Computed values

PBEsol run on MgTi2C (R3m) finished: density of states N(E) averaged over approximately E_F ± 0.2 eV = 0.698 states/eV per atom, average electron speed at the Fermi level = 2.648 10⁵ m/s, G_H = 34.92 GPa, modulus of elasticity (Hill average) = 93.97 GPa, elastic constant C11 = 229.1 GPa, elastic constant C12 = 77.93 GPa
r2SCAN run on Sn3C2 (I-4m2) (remark: doubtful) finished: density of states N(E) averaged over approximately E_F ± 0.2 eV = 0.339 states/eV per atom
rev-vdW-DF2 run on ordered Zr0.5Ti0.5Te2 (P2/m), -1.2% biaxial strain parallel to (100) (remark: doubtful: the average over energy may be far from the value at the Fermi level itself, and can even change the other way) finished: density of states N(E) averaged over approximately E_F ± 0.2 eV = 0.372 states/eV per atom
HSE06 run on Sr2Ni2As2N (C2/m), ε = +2% along [001], all other strain components zero finished: density of states N(E) averaged over approximately E_F ± 0.2 eV = 0.431 states/eV per atom
mBEEF run on AgCu2Sn4 (R-3m) finished: density of states N(E) averaged over approximately E_F ± 0.2 eV = 0.385 states/eV per atom
r2SCAN+SOC run on Hf4TaN4 (I4/m) finished: density of states N(E) averaged over approximately E_F ± 0.2 eV = 0.264 states/eV per atom
PBEsol run on Y2Ni4AlSi3 (P-4m2), -0.8% biaxial strain in the (001) plane (remark: doubtful) finished: density of states N(E) averaged over approximately E_F ± 0.2 eV = 0.544 states/eV per atom
r2SCAN run on Au2AgSn4 (R-3m), at 6 GPa finished: density of states N(E) averaged over approximately E_F ± 0.2 eV = 0.358 states/eV per atom
PBEsol run on YbPdAs (P-62m), at p = 6 GPa (remark: doubtful: two programs disagree under PBEsol) finished: density of states N(E) averaged over approximately E_F ± 0.2 eV = 0.468 states/eV per atom
r2SCAN+SOC run on Al2Zr2Se3S3 (Pm), on the lattice of Sc2Zr2Se3S3 finished: density of states N(E) averaged over approximately E_F ± 0.2 eV = 0.344 states/eV per atom
LAK run on BaAg5 (P6/mmm) finished: density of states N(E) averaged over approximately E_F ± 0.2 eV = 0.517 states/eV per atom
optB86b-vdW run on Ti2Rh (I4/mmm) finished: density of states N(E) averaged over approximately E_F ± 0.2 eV = 0.498 states/eV per atom, average electron speed at the Fermi level = 3.954 10⁵ m/s
r2SCAN+SOC run on NbV2Si (Ama2), +0.5% biaxial strain parallel to (100) finished: density of states N(E) averaged over approximately E_F ± 0.2 eV = 1.308 states/eV per atom, E(ε) − E(0) = 1.224 meV per atom, mean in-plane stress (negative in compression) = 1.745 GPa
BEEF-vdW run on La2Ir3GeSi4 (P-4m2), at p = 1.5 GPa finished: density of states N(E) averaged over approximately E_F ± 0.2 eV = 0.547 states/eV per atom
PBEsol run on D022 NbAl3 (I4/mmm) finished: density of states N(E) averaged over approximately E_F ± 0.2 eV = 0.157 states/eV per atom, average electron speed at the Fermi level = 2.953 10⁵ m/s
r2SCAN run on Au6In2Ge (C2/m) finished: density of states N(E) averaged over approximately E_F ± 0.2 eV = 0.282 states/eV per atom